First-principles data

At the r2SCAN+D3(BJ) level, In3GaSe2S2 [Pm] shows a mean spacing of the layers of 8.231 Å.

At the r²SCAN level, Ba2BiO6Sn [Fm-3m, No. 225] shows a density of states within about 0.4 eV of the Fermi level of 0.103 states/eV per atom.

At the r²SCAN level, Y3Cu4Zn2 [C2/m] shows a density of states within about 0.2 eV of the Fermi level of 0.686 states/eV per atom.

According to MACE-MPA-0 (machine-learned potential), Cd at the Ga position (CdGa) (site 1 of 4) in BGa4InP6 [P1, No. 1] (1 in 8) has a substitution energy of 0.80 eV.

At the r2SCAN+D3(BJ) level, GaMgZn [P-6m2, No. 187] shows a formation energy of -0.12 eV per atom.

At the HSE06 level, Ru at the Ta position (RuTa) in Ba4O9Ta2 [P6_3/m, No. 176] (1 in 4) shows a calculated gap between filled and empty levels of 2.879 eV, a net spin moment of the cell of 3 μB and a largest spin moment on one atom of 1.715 μB.

At the GGA-PBEsol level, a neutral C monovacancy (VC) (site 1 of 5) in C5Hf2MoZr2 [R3m, No. 160] (30-atom cell) shows a density of states within about 0.4 eV of the Fermi level of 0.270 states/eV per atom.

According to GGA-PBEsol, a neutral Ca antisite on the Pt site (CaPt) in CaNiO8Pt3 [R-3m, No. 166] (26-atom cell) (remark: doubtful: the moment doesn't fit the electron count, so bands are partly filled on this k-mesh) has a net spin moment of the cell of 3.753 μB and a largest spin moment on one atom of 1.578 μB.